DFT results

formula & case & theory & remark & result \\
\hline
amorphous oxide with a metal composition of In:Ga:Zn = 4:1:1 & defects: none & LAK on r2SCAN geometries & such values missed their lab check, which had only other elements; a learned potential made the glass & mean ¹¹⁵In NQCC magnitude (C_Q, average of 4 quenched configurations) 196 MHz; average absolute indium-115 quadrupole coupling constant C_Q (smallest of 4 quenched samples) 193 MHz; highest per-sample mean magnitude of the ¹¹⁵In nuclear quadrupole coupling constant C_Q across 4 quenched samples 206 MHz; scatter (1σ) of the mean size of the quadrupole coupling C_Q of ¹¹⁵In (over 4 quenched samples) 6 MHz \\
amorphous oxide with a metal composition of In:Ga:Zn = 2:1:3 & 24 In atoms, non-defective cell, melt-quench realization 1 & r2SCAN & such values missed their lab check, which had only other elements; a learned potential made the glass & average magnitude of the ¹¹⁵In quadrupole coupling constant C_Q over all In atoms 196 MHz; site-averaged magnitude of the ¹¹⁵In NMR quadrupolar coupling C_Q (5 sites with 5 O in the first coordination shell) 221 MHz; site-averaged magnitude of the ¹¹⁵In NMR quadrupolar coupling C_Q (18 sites with 6 O in the first coordination shell) 190 MHz \\
amorphous In-Zn-O with In:Zn = 1:1 & defects: none & r2SCAN with semicore states & such values missed their lab check, which had only other elements; a learned potential made the glass & mean ¹¹⁵In NQCC magnitude (C_Q, average of 4 quenched configurations) 218 MHz; average absolute indium-115 quadrupole coupling constant C_Q (smallest of 4 quenched samples) 212 MHz; highest per-sample mean magnitude of the ¹¹⁵In nuclear quadrupole coupling constant C_Q across 4 quenched samples 223 MHz; scatter (1σ) of the mean size of the quadrupole coupling C_Q of ¹¹⁵In (over 4 quenched samples) 5 MHz \\
amorphous In-Ga-Zn oxide (In:Ga:Zn = 1:1:2) & 18 In atoms, defect-free, quenched sample 1 & LAK on r2SCAN geometries & such values missed their lab check, which had only other elements; a learned potential made the glass & average magnitude of the ¹¹⁵In quadrupole coupling constant C_Q over all In atoms 199 MHz; site-averaged magnitude of the ¹¹⁵In NMR quadrupolar coupling C_Q (5 sites with 5 O in the first coordination shell) 203 MHz; site-averaged magnitude of the ¹¹⁵In NMR quadrupolar coupling C_Q (11 sites with 6 O in the first coordination shell) 179 MHz \\